Computed values

r2SCAN with HSE06 band edges gives the Sr vacancy in CaFe2O4-type strontium yttrium oxide (under the most favorable growth conditions for the defect) (remark: further charges may be stable) a formation energy with Fermi level in mid gap of -0.08 eV.
r2SCAN+rVV10 with HSE06 band edges gives Te on Bi's site in Bi2Te3 (space group C2/m) (site 4i at 0.23 0 0.69, in the growth that favours it most) a formation energy with Fermi level in mid gap of 0.32 eV.
r2SCAN with HSE06 band edges gives the O vacancy in PbFCl-type neodymium oxychloride (under the most favorable growth conditions for the defect) (remark: further charges may be stable) a formation energy with Fermi level in mid gap of -1.29 eV.
r2SCAN+rVV10 with HSE06 band edges gives a Ge antisite on the Sb site in MgGeSb₂ (space group I-42d) (under the most favorable growth conditions for the defect) a formation energy with Fermi level in mid gap of 0.61 eV.
r2SCAN with HSE06 band edges gives interstitial H in CaMg₃SiN₄ (space group I4₁/a) (under the most favorable growth conditions for the defect) a formation energy with Fermi level in mid gap of 0.96 eV.
r2SCAN with HSE06 band edges gives the O vacancy in SbP₅O₁₄ (space group Pnma) (8d site (0.12, 0.5, 0.68), growth conditions most favorable to the defect) (remark: further charges may be stable) a formation energy with Fermi level in mid gap of 1.25 eV.
r2SCAN with HSE06 band edges gives substitutional Sb on the Ge site in Ag₂MgGeS₄ (space group I-4) (under the most favorable growth conditions for the defect) a formation energy with Fermi level in mid gap of 0.98 eV.
r2SCAN with HSE06 band edges gives substitutional Li on the Zn site in zinc diselenite (space group Pbcn) (equilibrated with the crystal's decomposition phases) (remark: further charges may be stable) a formation energy with Fermi level in mid gap of -0.33 eV.
r2SCAN with HSE06 band edges predicts that a F interstitial in zinc hexafluorotitanate (space group R-3) (under the most favorable growth conditions for the defect) has a formation energy with Fermi level in mid gap of 1.41 eV.
r2SCAN with HSE06 band edges predicts that Ge on B's site in Ca2SiB2O7 (space group P-421m) (in the growth that favours it most) has a formation energy with Fermi level in mid gap of 2.08 eV.
r2SCAN with HSE06 band edges predicts that the O vacancy in orthorhombic-I hafnium oxide (growth environment most conducive to this defect, lattice site 8c (0.0, 0.02, 0.74)) (remark: further charges may be stable) has a formation energy with Fermi level in mid gap of -0.77 eV.
r2SCAN+rVV10 with HSE06 band edges gives substitutional O on the As site in MgBeSn₂As₄ (space group I-4) (under the most favorable growth conditions for the defect) a formation energy with Fermi level in mid gap of 2.96 eV.
r2SCAN+rVV10 with HSE06 band edges predicts that substitutional Fe on the Sm site in NaSmSe₂ (space group R-3m) (under the most favorable growth conditions for the defect) has a formation energy with Fermi level in mid gap of 0.97 eV.
r2SCAN+rVV10 with HSE06 band edges gives substitutional As on the Ge site in germanium disulfide (space group P4₂/nmc) (under the most favorable growth conditions for the defect) a formation energy with Fermi level in mid gap of 1.21 eV.
r2SCAN+rVV10 with HSE06 band edges predicts that a Mo interstitial in 3R-molybdenum diselenide (under the most favorable growth conditions for the defect) has a formation energy with Fermi level in mid gap of 3.54 eV.
r2SCAN with HSE06 band edges gives a Ga interstitial in ordered In₀.₅Ga₀.₅N (space group I-42d) (equilibrated with the crystal's decomposition phases) (remark: further charges may be stable) a formation energy with Fermi level in mid gap of 2.83 eV.